DFT results

Mg$_{3}$Sc (I$\bar{4}$3m), H interstitial; DFT (r2SCAN); binding energy of one added H atom: 1.10 eV; volume that one added H atom takes up: 1.2 Å³; change of the cell's net moment with one H atom added: 0.00 μB
Ga$_{22}$Ir$_{7}$Li$_{11}$Pt$_{4}$ (I4/mmm), H interstitial; DFT (r2SCAN); binding energy of one added H atom: -0.66 eV; volume that one added H atom takes up: 8.1 Å³; change of the cell's net moment with one H atom added: 0.00 μB